Computed values

low-density amorphous InGaZnO$_{4}$ (5.24 g/cm³), O atom (of a hydroxyl; neighbours Zn at 2.04 Å (which has 4 O), Zn at 2.18 Å (5 O), In at 2.24 Å (5 O); H at 0.968 Å; 0.97 Å from the defect) at interstitial H (charge -1; as a hydroxyl; nearest metals Zn at 2.5 Å, In at 2.7 Å, Zn at 2.7 Å, Ga at 3.0 Å and Zn at 3.2 Å) by r²SCAN (remark: such values missed their lab check; a learned potential made the glass; metals trap two of the electrons, and in HSE06 such forms are almost never as stable as charge +1; includes a lasting rearrangement of the glass) -> electric quadrupole coupling constant C_Q of the O-17 nucleus -6.63 MHz, EFG asymmetry parameter η 0.29